gaseous SeCl(NH2), name: amidochloroselenium by B2GP-PLYP-D3(BJ)//ωB97X-D3(BJ) (remark: not checked against measurements) -> vertical IP 9.07 eV, adiabatic ionization energy 8.68 eV, EA_ad (anion is a loosely bound fragment complex) 1.79 eV, vertical detachment energy of the anion (weakly bound fragments) 4.38 eV
gaseous InCl2(OEt), name: dichloro(ethoxo)indium by B2GP-PLYP-D3(BJ)//ωB97X-D3(BJ) (remark: not checked against measurements) -> vertical IP 10.36 eV, vertical electron affinity 0.80 eV, adiabatic electron affinity Eea 2.08 eV, anion vertical detachment energy 3.23 eV
gaseous SiS2, name: silicon disulfide by ωB97M-V//ωB97X-D3(BJ) -> vertical IP 10.33 eV, adiabatic ionization energy 10.26 eV
gaseous ZrCl(NMe2), name: chloro(dimethylamido)zirconium by B2GP-PLYP-D3(BJ)//ωB97X-D3(BJ) (remark: not checked against measurements; a ground state's spin is unsure) -> vertical IP 6.39 eV, adiabatic ionization energy 6.12 eV, vertical electron affinity 0.73 eV, adiabatic electron affinity Eea 0.84 eV
gaseous SnH3(NHtBu), name: (tert-butylamido)trihydridotin by r2SCAN-D4//ωB97X-D3(BJ) (remark: not checked against measurements) -> vertical IP 8.12 eV, adiabatic ionization energy 7.53 eV
gaseous Zn(dmae)2, name: bis(2-dimethylaminoethoxo)zinc by B2GP-PLYP-D3(BJ)//ωB97X-D3(BJ) (remark: not checked against measurements) -> vertical IP 8.28 eV, AIE (cation rearranges) 7.38 eV
gaseous IrCp(CO)(CNMe), name: carbonyl(cyclopentadienyl)(methyl isocyanide)iridium by r2SCAN-D4//ωB97X-D3(BJ) (remark: not checked against measurements) -> vertical IP 6.70 eV, adiabatic ionization energy 6.60 eV
gaseous CH2SiMe3, name: trimethylsilylmethyl radical by ωB97M-V//ωB97X-D3(BJ) (remark: not checked against measurements) -> vertical IP 8.63 eV, AIE (cation rearranges) 6.34 eV, vertical electron affinity 0.54 eV, anion vertical detachment energy 1.15 eV
gaseous PF5, name: phosphorus pentafluoride by B2GP-PLYP-D3(BJ)//ωB97X-D3(BJ) -> vertical IP 15.51 eV
gaseous RuBr(CO)4, name: bromotetracarbonylruthenium by PBE0-D3(BJ)//ωB97X-D3(BJ) (remark: not checked against measurements) -> vertical IP 7.89 eV, adiabatic ionization energy 7.61 eV, vertical electron affinity 2.20 eV, adiabatic electron affinity Eea 2.79 eV, anion vertical detachment energy 3.76 eV
gaseous Rh(MeCp)(C2H4), name: (ethylene)(methylcyclopentadienyl)rhodium by r2SCAN-D4//ωB97X-D3(BJ) (remark: not checked against measurements) -> vertical IP 6.67 eV, adiabatic ionization energy 6.43 eV, vertical electron affinity 0.59 eV, adiabatic electron affinity Eea 0.97 eV, anion vertical detachment energy 1.32 eV
gaseous IO2, name: iodine dioxide by r2SCAN-D4//ωB97X-D3(BJ) (remark: not checked against measurements) -> vertical IP 9.95 eV, adiabatic ionization energy 9.94 eV, vertical electron affinity 2.05 eV, adiabatic electron affinity Eea 2.31 eV, anion vertical detachment energy 2.29 eV
gaseous AlH2(SMe), name: dihydrido(methanethiolato)aluminium by PBE0-D3(BJ)//ωB97X-D3(BJ) (remark: not checked against measurements) -> vertical IP 9.36 eV, adiabatic ionization energy 8.93 eV, adiabatic electron affinity Eea 0.50 eV, anion vertical detachment energy 1.27 eV
gaseous Ag(allyl), name: (allyl)silver by r2SCAN-D4//ωB97X-D3(BJ) (remark: not checked against measurements) -> vertical IP 7.47 eV, adiabatic ionization energy 7.09 eV, vertical electron affinity 0.76 eV, adiabatic electron affinity Eea 0.88 eV, anion vertical detachment energy 0.89 eV
gaseous GaMe(O2CH), name: (formato)(methyl)gallium by PBE0-D3(BJ)//ωB97X-D3(BJ) (remark: not checked against measurements) -> vertical IP 7.89 eV, adiabatic ionization energy 6.70 eV, vertical electron affinity 0.94 eV, adiabatic electron affinity Eea 1.56 eV, anion vertical detachment energy 2.10 eV
gaseous SnMe3F, name: fluorotrimethyltin by PBE0-D3(BJ)//ωB97X-D3(BJ) (remark: not checked against measurements) -> vertical IP 9.94 eV, adiabatic ionization energy 9.09 eV
gaseous IrHF, name: fluorohydridoiridium by ωB97M-V//ωB97X-D3(BJ) (remark: not checked against measurements; a ground state's spin is unsure) -> vertical IP 9.54 eV, adiabatic ionization energy 9.39 eV, adiabatic electron affinity Eea 2.57 eV
gaseous TaCl(OH), name: chloro(hydroxo)tantalum by r2SCAN-D4//ωB97X-D3(BJ) (remark: not checked against measurements; a ground state's spin is unsure) -> vertical IP 7.58 eV, adiabatic ionization energy 7.22 eV, vertical electron affinity 0.77 eV, adiabatic electron affinity Eea 0.78 eV, anion vertical detachment energy 0.82 eV
gaseous Si2Br6, name: hexabromodisilane by r2SCAN-D4//ωB97X-D3(BJ) (remark: this method's mean absolute error is over its lab check's limit) -> vertical IP 9.43 eV
gaseous AsO2F, name: fluorodioxoarsenic by CCSD(T)//ωB97X-D3(BJ) (remark: not checked against measurements) -> vertical IP 12.83 eV, adiabatic ionization energy 12.32 eV, vertical electron affinity 1.26 eV, adiabatic electron affinity Eea 2.80 eV, anion vertical detachment energy 3.97 eV
gaseous SMe, name: methanethiyl radical by ωB97M-V//ωB97X-D3(BJ) (remark: not checked against measurements) -> vertical IP 9.26 eV, vertical electron affinity 1.76 eV, anion vertical detachment energy 1.83 eV
gaseous RhF2(NH2), name: amidodifluororhodium by PBE0-D3(BJ)//ωB97X-D3(BJ) (remark: not checked against measurements; a ground state's spin is unsure) -> vertical IP 9.94 eV, adiabatic ionization energy 9.62 eV, vertical electron affinity 2.05 eV, adiabatic electron affinity Eea 2.49 eV
gaseous TaI4, name: tantalum tetraiodide by PBE0-D3(BJ)//ωB97X-D3(BJ) (remark: not checked against measurements) -> vertical IP 6.67 eV, adiabatic ionization energy 6.64 eV, adiabatic electron affinity Eea 2.40 eV
gaseous pyrrolidine by PBE0-D3(BJ)//ωB97X-D3(BJ) -> vertical IP 8.77 eV, adiabatic ionization energy 7.69 eV